Calculated properties

Formula & System & Functional & Remark & Result \\
\hline
amorphous InGaZnO4 of low density (4.75 g/cm³) & O atom (neighbours Ga at 1.84 Å (which has 4 O), Ga at 1.89 Å (4 O), In at 2.31 Å (4 O); 3.07 Å from the defect) at an O vacancy (charge +1; the missing O was bonded to 2 In, 1 Ga and 1 Zn; nearest metals Ga at 1.9 Å, Zn at 2.4 Å, In at 2.7 Å, In at 2.8 Å and Zn at 3.4 Å) & HSE06 on r2SCAN geometries & a learned potential made the glass; this form is never the stable one in HSE06 & s contribution to the local spin moment in the PAW sphere 0.008 electrons; on-site p spin magnetisation within the PAW radius 0.075 electrons \\
aqueous-phase [MoF(OH)$_4$(H$_2$O)]− & octahedral, S = 1 & B3LYP-D4/C-PCM with 12 explicit outer waters & - & average molybdenum–fluorine bond length 2.059 Å; mean Mo–O(hydroxido) bond length 1.991 Å; mean Mo–O(aqua) distance 2.280 Å; H-bond count with outer waters (solute as donor) 5; number of H-bonds accepted from outer-shell waters 7 \\
CH$_3$F on Si-terminated tetragonal MoSi$_2$(112) & - & rev-vdW-DF2 & this method missed its lab check & adsorption energy, with more negative values meaning stronger binding -0.22 eV; ΔE$_f$ (vs. CH$_4$(g), HF(g), H$_2$(g)) 0.89 eV \\
C$_2$H$_4$ on Al-terminated RuAl(100) & - & r2SCAN+rVV10//rev-vdW-DF2 & the same calculation in rev-vdW-DF2 missed its lab check on binding energies & harmonic-oscillator adsorption free energy at 10 Pa, 200 °C 0.37 eV; harmonic-oscillator adsorption free energy at 10 Pa, 300 °C 0.62 eV; harmonic-oscillator adsorption free energy at 10 Pa, 400 °C 0.86 eV \\